| Formula | Symmetry | Case | Method | Result |
|---|---|---|---|---|
| Mg2SrO3 | Immm | - | r2SCAN | average volume per atom 12.2 A^3/atom |
| ReMo7Si16 | P4/mmm | (201) slab | PBEsol | work function Φ 5.05 eV |
| MnPO4 (manganese(III) orthophosphate) | C2/c | - | r2SCAN+U | bulk modulus B_0 90 GPa |
| Fr5BiH2 | Ibam | - | r2SCAN+rVV10 | magnetic moment 0.00 μ_B/atom |
| MgNi3Pd4 | P4/mmm | - | r2SCAN | ΔE_f -0.20 eV per atom |
| Cr3VB8 | R-3m | - | r2SCAN | ΔE_f -0.42 eV per atom |
| orthorhombic cobalt ditelluride | - | - | r2SCAN+D4 | maximum magnetic moment on an individual atom 1.15 μB; magnetization 0.18 T; absolute value of the spin polarization at E_F 100 %; ferromagnetic stabilization energy relative to the lowest competing magnetic order 86 meV per magnetic atom |
| SnInBSe5 | P-1 | - | r2SCAN+rVV10 | density ρ 5.00 g cm⁻³; energy above the lowest-energy combination of other phases 54 meV/atom; cohesive energy 3.62 eV per atom |
| MoPt3P5 | Pca21 | - | r2SCAN+rVV10 | ΔE_f -0.60 eV per atom |
| CrTa3N6 | Ia-3 | - | r2SCAN | magnetic moment 0.00 μ_B/atom |
| TeS4O14 | P21/c | - | r2SCAN+D4 | average volume per atom 13.3 A^3/atom |
| BiAu3CaF2 | P4mm | - | r2SCAN | density ρ 11.53 g cm⁻³; energy above the lowest-energy combination of other phases 81 meV/atom; cohesive energy 4.08 eV per atom; density of states at the Fermi energy 0.19 per eV per atom |